Calculated properties

formula	symmetry	case	method	remark	top zone-centre optical mode [1/cm]
H₂S₃SeY₂	Pm, No. 6	-0.75% uniaxial strain along [010]	HSE06+D3(BJ)	without LO-TO splitting	2663